Simulation summary

## C12H16O2 [P21/c, monoclinic]
r2SCAN+rVV10 results
minimum carbon–hydrogen bond distance d_min: 1.09 Å
minimum carbon–oxygen bond distance d_min: 1.22 Å
nearest-neighbour spacing d(C–C): 1.51 Å

## TiRh2Sn2 [Pmmn, orthorhombic]
r²SCAN results
minimum rhodium–tin bond distance d_min: 2.62 Å
minimum titanium–rhodium bond distance d_min: 2.62 Å

## Ti3TaSn2 [P-3m1]
r²SCAN results
minimum titanium–tin bond distance d_min: 2.75 Å
minimum titanium–tantalum bond distance d_min: 2.86 Å

## Cu2Ag3Au2 [Cmmm]
r²SCAN results
nearest-neighbour spacing d(Cu–Cu): 2.45 Å
minimum copper–silver bond distance d_min: 2.64 Å
minimum copper–gold bond distance d_min: 2.71 Å
nearest-neighbour spacing d(Ag–Ag): 2.82 Å

## Hf7SiO16 [P-1, triclinic]
r²SCAN results
minimum silicon–oxygen bond distance d_min: 1.73 Å
minimum hafnium–oxygen bond distance d_min: 1.98 Å

## Sc6GeSb2Te3 [C2/m]
r²SCAN results
minimum scandium–germanium bond distance d_min: 2.69 Å
minimum scandium–antimony bond distance d_min: 2.88 Å
minimum scandium–tellurium bond distance d_min: 2.93 Å

## Tl3YAc2S6 [C2/m, monoclinic]
r2SCAN+rVV10 results
minimum yttrium–sulfur bond distance d_min: 2.77 Å
minimum actinium–sulfur bond distance d_min: 2.97 Å
minimum thallium–sulfur bond distance d_min: 3.19 Å

## SrAg2In3 [C2/m]
r²SCAN results
minimum silver–indium bond distance d_min: 2.74 Å
minimum strontium–silver bond distance d_min: 3.50 Å

## Pd12PtAu3 [P4/mmm, tetragonal]
r²SCAN results
nearest-neighbour spacing d(Pd–Pd): 2.76 Å
minimum palladium–platinum bond distance d_min: 2.76 Å
minimum palladium–gold bond distance d_min: 2.80 Å

## Hf6PdBi2 [P-62m]
r²SCAN results
minimum hafnium–palladium bond distance d_min: 2.67 Å
minimum hafnium–bismuth bond distance d_min: 3.02 Å

## RbKNa2Te2 [P4mm, tetragonal]
r2SCAN+rVV10 results
minimum sodium–tellurium bond distance d_min: 3.12 Å
minimum potassium–tellurium bond distance d_min: 3.58 Å
minimum rubidium–tellurium bond distance d_min: 3.59 Å

## Ba2CuZrTe5 [Cmc21, orthorhombic]
r2SCAN+rVV10 results
minimum copper–tellurium bond distance d_min: 2.58 Å
minimum zirconium–tellurium bond distance d_min: 2.89 Å
minimum barium–tellurium bond distance d_min: 3.37 Å